DFT results

[DFT-r2SCAN] Mg2LaZn2 (100) surface (I4/mmm), 4.3 Å film: γ_surf = 1.0 J/m2
[rev-vdW-DF2] Hf4SnS10 (C2/m), two-dimensional structure, 1 layer: effective mass of electrons = 0.41 mₑ
[DFT-HSE06] BaLaPd2P2 (11-20) surface (P-3m1), 10.5 Å film: calculated bandgap = 0.0 eV
[PET-OMat-S (machine-learned potential)] Co3Zn (11-20) surface (P-6m2), 3.8 Å film: γ_surf = 2.0 J/m2
[HSE06+D3(BJ)] TiSnPt2Se8 (P3m1), neutral tin on the platinum site (site 1 of 2), 36-atom cell: mean density of states in a window of roughly ±0.4 eV centred on EF = 0.102 states/eV per atom
[DFT-PBEsol] strontium metasilicate (R-3m): effective mass of electrons = 0.44 mₑ
[mBEEF] Sr2In2O5 (100) surface (C2/m), 19.2 Å film: electron affinity χ = 2.3 eV
[N12] Y3Ru2Ge4 (010) surface (C2/m), 6.4 Å film (remark: doubtful: it includes the strain energy of another functional's geometry): γ_surf = 1.6 J/m2
[DFT-r2SCAN] Fr2NaLi3P2 (Pm): calculated bandgap = 0.7 eV
[Stillinger-Weber (force field)] Cd3HgS2Te2 (P3m1): V/N = 29 Å³ per atom
[PET-OMAD-S (machine-learned potential)] Sr2Rh3Pt (R-3m), neutral Rh vacancy, 24-atom cell, from the pure elements: defect formation energy = 1.2 eV
[DFT-HSE06] trititanium aluminide (P6_3/mmc), substitutional magnesium impurity at the titanium site, 1 in 18: calculated occupied-unoccupied gap = 0.000 eV
[HISS] Sc3CoAu2 (P4/mmm): mean density of states in a window of roughly ±0.4 eV centred on EF = 0.425 states/eV per atom, spin polarization ratio near the Fermi energy = 3.17 %, highest spin moment of any atom = 1.677 Bohr magnetons
[DFT-PBEsol] Zr4N5 (C2/m), neutral N vacancy (6-fold site), 27-atom cell: mean density of states in a window of roughly ±0.4 eV centred on EF = 0.278 states/eV per atom
[r²SCAN+SOC] Ba2Zn (110) surface (I4/mmm), 8.6 Å film: work function = 2.5 eV
[DFT-PBEsol] Ta5W6Mo (Immm): ΔHf = -0.1 eV per atom
[HSE03+SOC] tantalum(IV) telluride (R3m), two-dimensional structure, 2 layers: mean density of states in a window of roughly ±0.2 eV centred on EF = 0.576 states/eV per atom
[DFT (LDA)] Ti2CuAl3 (P3m1), neutral aluminum on the titanium site (next to 3 Al, 3 Cu and 6 Ti), 24-atom cell, from the pure elements (remark: doubtful: it includes the strain energy of another functional's geometry): defect formation energy = -0.4 eV
[r²SCAN+D3(BJ)-ATM] VIr2 (001) surface (I4_1/amd), 17.3 Å film: net magnetic moment μ = 0.2 μB/atom
[TASK] Sr2Rh3PtGa4 (P-4m2), neutral rhodium vacancy (5-fold site), 30-atom cell: mean density of states in a window of roughly ±0.4 eV centred on EF = 0.388 states/eV per atom
[DFT-r2SCAN] Rh2AsSb (P2_1/c): mean density of states in a window of roughly ±0.4 eV centred on EF = 0.447 states/eV per atom
[MS-PBEl] NiAl7 (Fm-3m), substitutional tin impurity at the aluminum site (next to 12 Al), 1 in 28 (remark: doubtful: it includes the strain energy of another functional's geometry): ΔE_sub = 1.1 eV
[DFT-r2SCAN] Zr3RuZn2 (10-10) surface (P-3m1), 8.0 Å film: work function = 3.8 eV
[DFT-r2SCAN] Al3N2As (P6_3mc), neutral interstitial hydrogen atom, 48-atom cell, from the pure elements: defect formation energy = 0.4 eV